Computed values

Formula, Space group, Functional, Remark, Magnetic moment [Bohr magnetons per atom]
Mg2Ni3O8, C2/m, r2SCAN+U, -, 0.0
Ge3SiS8, P-4m2, r2SCAN+rVV10, -, 0.0
NaCuInAlTe4, I-4, r2SCAN+rVV10, -, 0.0
AgUS3, R3c, r2SCAN, -, 0.0
PTI (C2HN3), P6_3/mcm, r2SCAN+rVV10, -, 0.0
Sc2GeAsO2, P2_1/m, r2SCAN, -, 0.0
Ac4Cd3In5, P3m1, PBEsol, -, 0.0
CsPr2LuI2O12, P-3, r2SCAN0, 4f moments left out, 0.0
Ag2GeCl6, P-31m, r2SCAN+rVV10, -, 0.0
ScAsTe, Pnma, r2SCAN, -, 0.0
Ti2W, P-3m1, r2SCAN, -, 0.0
PbRe2O8, P-3, r2SCAN, -, 0.0
HgGa2Te2, P-6m2, r2SCAN, -, 0.0
CuGa3As2Te2, P-4m2, r2SCAN+rVV10, -, 0.0
Cs2Ga2O(AsO4)2, P-1, r2SCAN, -, 0.0
AlTiNbO6, Pc, BEEF-vdW, -, 0.0